Relaxed structures from a DFT study of interstitial O at the threading screw (c-type) dislocation in GaN (P63mc)

They can include metastable forms and reference structures, such as a clean host or a free molecule. Learned potentials proposed many of the starting structures, and made any amorphous part.

The defect in the dipole's cell (Ga336N336O), relaxed in r2SCAN:
673
Lattice="17.5781 -19.2567 2.5678 20.6375 19.2567 -2.5087 0 0 10.3674" pbc="T T T"
N 15.38 13.294 -1.414
N 16.969 10.529 -1.35
N 23.314 10.562 -1.299
N 24.892 13.332 -1.289
N 20.141 10.551 -1.246
N 18.543 13.313 -1.202
N 21.718 13.325 -1.164
N 20.105 16.088 -0.958
N 23.284 16.096 -0.993
Ga 13.752 8.691 -0.927
Ga 26.526 8.727 -0.872
Ga 15.347 11.446 -0.816
Ga 15.348 5.945 -0.663
Ga 24.934 5.981 -0.659
Ga 16.944 8.698 -0.691
Ga 23.333 8.726 -0.659
Ga 24.924 11.479 -0.726
Ga 20.138 8.715 -0.598
Ga 18.535 11.458 -0.628
Ga 21.73 11.471 -0.598
Ga 16.928 14.209 -0.594
Ga 18.546 5.96 -0.51
Ga 21.74 5.976 -0.506
Ga 20.121 14.215 -0.469
Ga 23.316 14.224 -0.511
N 4.242 3.239 -0.251
Ga 16.958 3.211 -0.327
Ga 20.151 3.223 -0.274
Ga 23.337 3.24 -0.334
Ga 18.503 16.961 -0.258
Ga 21.694 16.967 -0.231
O 30.66 1.185 -0.088
Ga 12.197 0.462 0.02
Ga 15.387 0.468 -0.007
Ga 18.573 0.471 0.006
Ga 21.747 0.482 0.017
Ga 24.896 0.512 -0.003
N 32.833 3.31 0.038
N 7.491 3.226 0.057
N 9.259 0.388 0.234
Ga 2.626 2.288 0.231
Ga 23.388 -2.264 0.379
Ga 5.822 2.285 0.352
Ga 34.441 2.285 0.398
Ga 13.826 -2.279 0.485
N 9.051 5.943 0.497
N 31.23 6.007 0.514
Ga 26.567 -2.239 0.598
N 10.62 8.694 0.686
Ga 24.98 -5.021 0.774
N 8.944 -3.14 0.78
N 10.737 3.209 0.804
N 29.505 3.367 0.755
N 29.652 8.754 0.759
N 7.427 -5.92 0.926
Ga 12.243 -5.016 0.914
Ga 10.632 -2.239 0.941
Ga 9.048 2.383 0.87
Ga 31.267 2.672 0.914
Ga 7.391 5.028 0.87
Ga 32.905 5.111 0.882
N 12.222 5.937 0.965
N 28.022 6.03 0.956
N 13.794 8.688 1.028
Ga 26.566 -7.795 1.07
N 31.366 -3.17 1.106
Ga 8.985 7.772 1.143
N 26.471 8.758 1.083
N 15.393 11.431 1.136
Ga 10.649 -7.762 1.153
Ga 28.15 -5.014 1.165
N 24.892 11.508 1.229
N 5.807 -3.16 1.317
N 15.374 5.915 1.294
N 24.899 5.963 1.296
N 16.967 8.681 1.263
N 23.312 8.726 1.294
N 18.554 11.461 1.325
Ga 29.739 -7.8 1.428
Ga 9.06 -4.978 1.369
N 13.802 3.133 1.435
N 26.49 3.186 1.365
Ga 10.582 5.019 1.386
Ga 29.664 5.147 1.379
N 18.555 5.93 1.445
N 21.732 5.948 1.449
N 20.14 8.705 1.355
N 21.724 11.482 1.355
N 16.976 14.221 1.359
N 23.303 14.258 1.444
Ga 7.476 -7.765 1.509
N 34.506 -3.166 1.492
Ga 29.733 -2.191 1.511
Ga 12.164 7.779 1.527
N 20.135 14.238 1.484
N 16.976 3.163 1.63
N 23.336 3.185 1.624
Ga 28.097 7.848 1.572
Ga 13.758 10.527 1.631
Ga 31.323 -5.043 1.651
N 7.157 -0.369 1.663
N 28.259 0.382 1.717
N 20.158 3.178 1.682
Ga 26.515 10.585 1.728
N 18.546 16.997 1.695
N 21.707 17.005 1.723
Ga 5.872 -5.027 1.788
N 1.009 -0.406 1.849
N 4.155 -0.388 1.805
N 32.835 -0.345 1.828
Ga 26.524 5.068 1.842
Ga 15.349 7.776 1.831
Ga 15.371 13.245 1.817
Ga 7.392 -2.25 1.89
N 36.044 -0.402 1.909
N 15.416 0.394 1.948
Ga 28.136 2.33 1.87
Ga 13.753 5.023 1.863
Ga 24.928 7.818 1.862
Ga 16.952 10.52 1.881
Ga 23.331 10.564 1.931
Ga 24.923 13.327 1.939
N 12.25 0.289 1.975
N 18.593 0.418 1.962
N 21.78 0.426 1.974
N 24.979 0.419 1.96
Ga 18.547 7.787 1.994
Ga 21.739 7.805 2.005
Ga 20.14 10.545 1.983
Ga 18.542 13.283 2.026
Ga 32.885 -2.283 2.115
N 29.527 -0.284 2.084
Ga 12.231 2.218 2.052
Ga 16.953 5.038 2.095
Ga 23.339 5.061 2.094
Ga 21.73 13.304 2.064
Ga 4.241 -2.277 2.187
N 2.612 2.352 2.187
Ga 20.149 5.05 2.165
Ga 23.315 16.061 2.234
N 15.387 -16.022 2.316
N 18.603 -16.021 2.253
N 17.02 -2.334 2.28
N 20.213 -2.324 2.261
N 23.417 -2.322 2.339
Ga 8.801 0.343 2.309
Ga 15.384 2.287 2.316
Ga 24.946 2.319 2.295
N 5.8 2.379 2.302
Ga 20.122 16.043 2.269
N 13.838 -2.358 2.436
Ga 18.568 2.3 2.398
Ga 21.757 2.309 2.4
N 34.43 2.361 2.357
N 17.003 -13.283 2.509
N 20.21 -13.284 2.512
N 18.617 -5.066 2.485
N 21.815 -5.063 2.53
N 18.61 -10.544 2.609
N 17.016 -7.803 2.634
N 20.215 -7.805 2.616
N 15.422 -5.073 2.588
N 26.653 -2.34 2.579
Ga 2.591 0.462 2.587
Ga 5.71 0.474 2.584
Ga 31.31 0.582 2.637
N 23.422 -13.294 2.689
N 13.815 -13.246 2.667
N 15.414 -10.532 2.692
N 21.815 -10.548 2.682
N 23.414 -7.804 2.75
N 25.012 -5.053 2.729
Ga 17.009 -0.451 2.701
Ga 20.188 -0.444 2.704
Ga 23.377 -0.431 2.731
Ga 26.583 -0.425 2.739
Ga 34.457 0.454 2.673
Ga 37.64 0.455 2.662
Ga 17.007 -16.971 2.803
N 13.816 -7.803 2.804
Ga 13.847 -0.456 2.754
N 8.962 2.269 2.826
N 31.226 2.489 2.798
N 7.42 5.056 2.823
N 32.855 5.111 2.838
N 25.015 -10.559 2.91
N 12.205 -10.515 2.927
N 12.233 -5.083 2.866
N 10.678 -2.418 2.9
N 26.601 -7.811 3.024
Ga 18.62 -3.197 2.979
Ga 21.808 -3.189 3.012
Ga 4.197 3.211 2.975
Ga 15.421 -14.216 3.137
Ga 18.606 -14.219 3.063
Ga 21.79 -14.222 3.147
N 10.609 -7.757 3.11
N 28.201 -5.079 3.121
Ga 15.446 -3.204 3.069
Ga 10.715 -0.531 3.107
N 9.03 7.759 3.101
Ga 17.019 -11.464 3.244
Ga 20.202 -11.465 3.241
Ga 17.032 -5.953 3.207
Ga 20.211 -5.949 3.181
Ga 25.007 -3.168 3.177
Ga 15.437 -8.703 3.349
Ga 18.616 -8.708 3.259
Ga 21.798 -8.708 3.32
Ga 23.393 -5.944 3.304
N 9.008 -4.983 3.33
Ga 7.374 3.176 3.27
Ga 32.91 3.243 3.298
N 10.627 4.967 3.348
N 29.626 5.091 3.332
Ga 23.383 -11.472 3.399
Ga 13.841 -11.434 3.403
N 29.786 -7.811 3.385
Ga 13.856 -5.962 3.39
Ga 12.302 -3.233 3.368
Ga 24.973 -8.719 3.53
N 7.429 -7.741 3.466
N 29.933 -2.493 3.46
N 12.206 7.745 3.486
N 28.064 7.821 3.53
Ga 12.242 -8.684 3.583
Ga 26.556 -5.963 3.588
N 31.419 -5.103 3.598
N 13.794 10.517 3.587
Ga 10.653 -11.429 3.707
Ga 10.655 -5.921 3.735
N 5.84 -4.973 3.746
Ga 28.191 -3.247 3.674
Ga 8.978 5.919 3.722
Ga 31.293 5.976 3.744
N 26.484 10.578 3.684
N 7.425 -2.167 3.849
N 27.971 2.27 3.824
N 13.799 4.982 3.821
N 26.47 5.053 3.8
N 15.381 7.757 3.787
N 24.898 7.808 3.817
N 16.971 10.525 3.834
N 15.385 13.283 3.769
Ga 9.062 -8.674 3.917
Ga 28.15 -8.723 3.856
Ga 29.622 3.261 3.931
N 18.558 7.775 3.947
Ga 10.573 8.689 3.913
N 20.142 10.548 3.937
N 23.313 10.565 3.885
N 24.891 13.336 3.895
Ga 29.751 -5.979 4.008
Ga 9.077 -3.157 3.984
N 12.243 2.176 3.996
Ga 10.565 3.134 3.998
N 16.972 5.009 4.049
N 23.311 5.041 4.048
N 21.729 7.794 3.958
Ga 29.702 8.739 3.987
N 18.55 13.304 3.98
N 21.72 13.325 4.019
N 32.995 -2.267 4.054
N 4.248 -2.229 4.142
Ga 29.727 -0.71 4.123
N 20.146 5.025 4.118
Ga 7.475 -5.919 4.154
N 24.883 2.286 4.248
Ga 12.155 5.925 4.193
Ga 28.102 6.001 4.204
N 20.111 16.084 4.226
N 23.286 16.097 4.191
N 15.387 2.246 4.27
Ga 13.752 8.689 4.256
Ga 26.517 8.744 4.316
Ga 31.404 -3.32 4.35
N 18.564 2.265 4.352
N 21.735 2.276 4.354
Ga 15.349 11.439 4.368
Ga 5.891 -3.17 4.542
N 2.637 0.503 4.54
N 5.843 0.535 4.516
Ga 15.347 5.944 4.521
Ga 24.924 5.991 4.525
Ga 16.944 8.695 4.493
Ga 23.33 8.73 4.525
Ga 24.921 11.485 4.459
N 31.31 0.406 4.617
N 34.495 0.491 4.624
N 37.666 0.494 4.616
Ga 26.512 3.259 4.594
Ga 20.138 8.714 4.585
Ga 18.538 11.452 4.556
Ga 21.73 11.471 4.586
Ga 16.936 14.193 4.588
Ga 34.524 -3.235 4.716
N 13.778 -0.505 4.71
N 16.981 -0.488 4.655
N 20.163 -0.481 4.658
N 23.318 -0.479 4.684
N 26.4 -0.485 4.699
Ga 13.745 3.197 4.658
Ga 18.545 5.96 4.674
Ga 21.737 5.977 4.679
Ga 20.124 14.212 4.714
Ga 23.316 14.226 4.673
N 16.997 -16.913 4.76
N 18.603 -3.223 4.934
Ga 7.501 -0.401 4.902
Ga 28.006 0.514 4.914
N 4.244 3.239 4.933
Ga 16.957 3.211 4.856
Ga 20.149 3.224 4.91
Ga 23.33 3.244 4.851
Ga 18.51 16.954 4.926
N 18.601 -14.173 5.017
N 15.395 -3.226 5.026
N 21.807 -3.223 4.968
Ga 32.895 -0.512 5.029
Ga 4.25 -0.447 5.038
Ga 21.696 16.967 4.953
N 15.403 -14.172 5.092
N 21.797 -14.169 5.1
N 20.213 -5.963 5.135
N 25.015 -3.223 5.139
Ga 1.049 -0.46 5.078
Ga 36.078 -0.474 5.134
N 10.462 -0.402 5.088
N 17.006 -11.437 5.197
N 20.207 -11.438 5.194
N 18.61 -8.7 5.212
N 17.008 -5.96 5.161
Ga 12.197 0.463 5.204
Ga 15.387 0.468 5.176
Ga 18.572 0.471 5.19
Ga 21.742 0.483 5.201
Ga 24.885 0.513 5.179
N 7.491 3.226 5.241
N 32.842 3.236 5.233
N 15.407 -8.693 5.304
N 21.814 -8.707 5.274
N 13.797 -5.953 5.347
N 23.418 -5.968 5.26
N 12.167 -3.198 5.332
N 23.408 -11.454 5.353
N 13.809 -11.422 5.358
N 9.26 0.389 5.418
Ga 2.628 2.288 5.415
Ga 15.415 -16.053 5.539
Ga 18.597 -16.049 5.48
N 12.2 -8.685 5.54
N 25.011 -8.729 5.486
N 26.609 -5.979 5.546
Ga 17.011 -2.28 5.509
Ga 20.199 -2.277 5.489
Ga 5.824 2.285 5.536
N 28.223 -3.213 5.63
Ga 23.384 -2.265 5.562
Ga 34.473 2.259 5.585
Ga 17.013 -13.296 5.739
Ga 20.193 -13.295 5.741
N 10.61 -11.438 5.664
N 10.59 -5.923 5.694
Ga 18.614 -5.03 5.716
Ga 13.826 -2.278 5.668
N 9.05 5.941 5.681
N 31.239 5.973 5.699
Ga 18.609 -10.54 5.839
N 28.197 -8.739 5.813
Ga 20.206 -7.786 5.846
Ga 15.429 -5.031 5.819
Ga 21.799 -5.029 5.759
Ga 26.558 -2.243 5.784
Ga 31.283 2.255 5.832
Ga 13.844 -13.276 5.905
Ga 23.374 -13.306 5.915
Ga 15.43 -10.532 5.925
Ga 21.793 -10.544 5.911
N 9.019 -8.683 5.873
Ga 17.023 -7.783 5.866
N 29.605 3.212 5.868
N 10.619 8.69 5.869
N 29.66 8.738 5.943
Ga 13.836 -7.778 6.035
Ga 23.39 -7.79 5.978
N 29.792 -5.97 5.966
Ga 24.978 -5.025 5.955
N 8.944 -3.137 5.963
N 10.738 3.208 5.988
Ga 24.976 -10.563 6.138
N 7.427 -5.915 6.11
Ga 12.244 -5.014 6.098
Ga 10.632 -2.238 6.125
Ga 9.048 2.383 6.054
Ga 7.391 5.027 6.054
Ga 32.884 5.036 6.07
N 12.223 5.936 6.149
Ga 12.242 -10.525 6.157
N 28.08 5.965 6.158
N 13.795 8.684 6.212
Ga 10.65 -7.756 6.338
Ga 26.562 -7.801 6.251
Ga 28.138 -5.039 6.345
N 31.396 -3.196 6.276
Ga 8.984 7.769 6.327
N 26.49 8.734 6.271
N 15.395 11.423 6.321
N 16.969 8.678 6.447
N 24.899 11.5 6.414
N 5.808 -3.158 6.501
N 15.375 5.913 6.477
N 24.914 5.952 6.48
N 20.143 8.703 6.539
N 23.319 8.72 6.479
N 18.556 11.457 6.509
N 21.726 11.481 6.539
N 16.979 14.21 6.543
Ga 29.74 -7.805 6.612
Ga 9.061 -4.975 6.553
Ga 29.707 -2.293 6.628
N 13.802 3.132 6.619
N 26.521 3.165 6.554
Ga 10.583 5.018 6.57
Ga 29.726 5.013 6.554
N 18.558 5.928 6.629
N 21.738 5.945 6.633
N 23.305 14.256 6.628
Ga 7.475 -7.759 6.694
N 34.527 -3.189 6.672
Ga 12.164 7.777 6.711
N 20.135 14.238 6.668
Ga 31.329 -5.056 6.839
N 7.158 -0.367 6.847
N 16.977 3.162 6.814
N 23.344 3.181 6.808
Ga 28.12 7.807 6.756
Ga 13.758 10.523 6.815
N 28.232 0.348 6.883
N 20.161 3.177 6.866
Ga 26.523 10.571 6.911
N 18.535 16.997 6.881
N 21.704 17.005 6.908
Ga 5.872 -5.024 6.972
N 1.014 -0.407 7.034
N 4.157 -0.387 6.989
N 32.895 -0.419 6.993
Ga 13.754 5.022 7.047
Ga 26.54 5.05 7.027
Ga 15.35 7.775 7.015
Ga 24.935 7.809 7.046
Ga 15.372 13.238 7.002
Ga 7.392 -2.248 7.074
N 36.057 -0.412 7.095
N 15.416 0.394 7.132
N 18.593 0.418 7.146
N 24.982 0.41 7.144
Ga 28.16 2.289 7.065
Ga 16.954 10.517 7.065
Ga 23.334 10.56 7.115
Ga 24.925 13.322 7.123
N 29.5 -0.359 7.18
N 12.25 0.288 7.16
N 21.78 0.425 7.158
Ga 12.231 2.217 7.236
Ga 18.549 7.785 7.178
Ga 21.743 7.802 7.189
Ga 20.142 10.543 7.168
Ga 18.544 13.279 7.211
Ga 21.73 13.303 7.248
Ga 32.907 -2.326 7.288
Ga 16.954 5.038 7.279
Ga 20.152 5.049 7.349
Ga 23.346 5.058 7.279
N 18.608 -16.021 7.436
Ga 4.242 -2.276 7.371
N 20.211 -2.325 7.445
N 2.614 2.352 7.372
Ga 23.314 16.061 7.417
N 15.4 -16.023 7.496
N 17.019 -2.335 7.464
N 23.412 -2.325 7.522
Ga 8.802 0.344 7.493
Ga 15.384 2.287 7.5
Ga 24.953 2.31 7.479
N 34.448 2.336 7.544
N 5.801 2.38 7.486
Ga 20.117 16.044 7.453
N 13.838 -2.359 7.62
Ga 18.57 2.299 7.582
Ga 21.761 2.308 7.585
N 17.002 -13.285 7.693
N 20.21 -13.285 7.695
N 18.615 -5.068 7.67
N 21.811 -5.064 7.714
Ga 31.318 0.434 7.704
N 18.608 -10.546 7.793
N 17.013 -7.807 7.818
N 20.213 -7.806 7.8
N 15.42 -5.076 7.772
N 26.64 -2.352 7.765
Ga 2.593 0.463 7.771
Ga 5.711 0.475 7.768
Ga 37.644 0.453 7.845
N 31.267 2.32 7.823
N 13.798 -13.277 7.859
N 23.422 -13.296 7.873
N 15.407 -10.543 7.878
N 21.814 -10.549 7.866
N 23.411 -7.807 7.933
N 25.005 -5.061 7.912
Ga 13.847 -0.457 7.938
Ga 17.009 -0.451 7.885
Ga 20.188 -0.444 7.888
Ga 23.376 -0.434 7.916
Ga 26.577 -0.436 7.946
Ga 34.463 0.432 7.854
Ga 17.015 -16.973 7.987
N 13.814 -7.808 7.988
N 8.963 2.27 8.011
N 7.42 5.057 8.007
N 32.849 5.067 8.02
N 25.012 -10.565 8.093
N 12.202 -10.528 8.113
N 12.232 -5.085 8.051
N 10.678 -2.419 8.085
Ga 18.606 -14.22 8.247
N 26.593 -7.827 8.206
Ga 18.619 -3.198 8.163
Ga 21.804 -3.191 8.196
Ga 4.198 3.212 8.159
Ga 15.421 -14.223 8.322
Ga 21.79 -14.223 8.33
N 10.61 -7.763 8.295
N 28.177 -5.127 8.301
Ga 15.445 -3.205 8.254
Ga 10.715 -0.532 8.291
N 9.03 7.76 8.285
Ga 17.017 -11.467 8.428
Ga 20.2 -11.466 8.424
Ga 18.614 -8.71 8.443
Ga 17.029 -5.955 8.391
Ga 20.209 -5.951 8.365
Ga 24.994 -3.177 8.362
Ga 32.858 3.176 8.424
Ga 15.433 -8.711 8.534
Ga 21.795 -8.71 8.504
Ga 23.387 -5.948 8.488
N 9.008 -4.986 8.514
N 29.885 -2.644 8.544
Ga 7.375 3.177 8.454
N 10.627 4.967 8.532
N 29.659 4.967 8.515
Ga 13.832 -11.456 8.587
Ga 23.38 -11.475 8.583
N 29.785 -7.822 8.568
Ga 13.854 -5.966 8.574
Ga 12.302 -3.235 8.552
Ga 24.967 -8.728 8.715
N 7.433 -7.748 8.651
N 12.206 7.746 8.67
N 28.077 7.786 8.71
Ga 12.24 -8.695 8.768
Ga 26.537 -5.987 8.778
N 31.42 -5.121 8.788
N 13.793 10.52 8.771
Ga 10.653 -11.459 8.892
Ga 10.654 -5.925 8.919
N 5.841 -4.976 8.93
Ga 28.144 -3.309 8.86
Ga 8.979 5.92 8.906
Ga 31.286 5.938 8.919
N 26.49 10.565 8.866
Ga 28.148 -8.729 9.04
N 7.424 -2.168 9.033
N 27.99 2.216 9.027
N 13.799 4.982 9.005
N 26.476 5.028 8.98
N 15.381 7.758 8.971
N 24.903 7.799 9
Ga 9.064 -8.687 9.101
N 18.558 7.776 9.131
N 21.731 7.793 9.142
Ga 10.573 8.691 9.097
Ga 29.746 -5.992 9.191
Ga 9.076 -3.16 9.168
N 32.98 -2.302 9.24
Ga 29.598 -0.901 9.154
N 12.243 2.176 9.18
Ga 10.565 3.135 9.181
Ga 29.689 3.099 9.165
N 16.972 5.009 9.233
N 23.315 5.038 9.232
Ga 29.703 8.724 9.169
Ga 7.475 -5.924 9.337
N 4.247 -2.23 9.326
N 20.147 5.025 9.302
N 24.888 2.28 9.428
Ga 12.155 5.926 9.376
Ga 28.125 5.951 9.368
Ga 31.375 -3.335 9.537
N 15.387 2.246 9.454
N 18.566 2.265 9.536
N 21.738 2.275 9.538
N 31.255 0.052 9.616
Ga 5.89 -3.172 9.725
N 2.633 0.502 9.724
N 5.841 0.535 9.7
N 16.982 -0.489 9.839
N 20.165 -0.481 9.842
N 34.463 0.494 9.815
N 37.656 0.495 9.8
Ga 13.746 3.197 9.841
Ga 26.529 3.236 9.775
N 17.002 -16.915 9.944
Ga 34.519 -3.25 9.901
N 13.778 -0.506 9.894
N 23.325 -0.479 9.868
N 26.422 -0.476 9.904
N 18.603 -3.224 10.118
Ga 7.5 -0.402 10.086
Ga 28.079 0.482 10.122
N 18.602 -14.174 10.201
N 15.395 -3.227 10.21
N 21.809 -3.223 10.153
Ga 32.919 -0.56 10.242
Ga 4.248 -0.447 10.222
N 15.404 -14.18 10.277
N 21.798 -14.168 10.284
N 17.007 -5.962 10.345
N 20.214 -5.963 10.319
N 25.019 -3.222 10.323
Ga 1.043 -0.459 10.261
Ga 36.067 -0.469 10.318
N 10.462 -0.403 10.272
N 17.005 -11.439 10.381
N 20.207 -11.438 10.378
N 18.61 -8.701 10.396
N 23.419 -5.967 10.444
N 23.408 -11.453 10.537
N 13.804 -11.437 10.541
N 15.405 -8.698 10.487
N 21.814 -8.706 10.458
N 13.797 -5.956 10.531
N 12.167 -3.2 10.516
Ga 15.414 -16.061 10.725
Ga 18.598 -16.049 10.664
N 12.199 -8.695 10.724
N 25.013 -8.726 10.671
N 26.614 -5.971 10.736
Ga 17.011 -2.281 10.693
Ga 20.2 -2.277 10.673
N 10.608 -11.466 10.849
N 28.246 -3.187 10.825
Ga 17.012 -13.299 10.922
Ga 20.193 -13.295 10.924
N 10.59 -5.927 10.878
Ga 18.614 -5.031 10.899
Ga 21.801 -5.029 10.943
Ga 18.608 -10.541 11.023
N 28.197 -8.737 10.997
Ga 17.021 -7.785 11.049
Ga 20.206 -7.786 11.03
Ga 15.428 -5.032 11.002
Ga 13.833 -13.297 11.078
Ga 23.375 -13.305 11.099
Ga 15.425 -10.539 11.106
Ga 21.793 -10.544 11.095
N 9.02 -8.694 11.057
N 29.791 -5.966 11.148
Ga 13.834 -7.783 11.218
Ga 23.39 -7.789 11.162
Ga 24.977 -10.561 11.322
Ga 12.238 -10.539 11.338
